Simulation summary

Q: What does rev-vdW-DF2 give for AsH₃ on pristine TiN(111) with an outermost Ti layer (molecular adsorption, coverage 1.08 nm⁻²) (remark: at best metastable, as a reacted form is lower in r2SCAN+rVV10)?
A: The shortest As(adsorbate)-Ti(surface) bond length is 2.62 Å.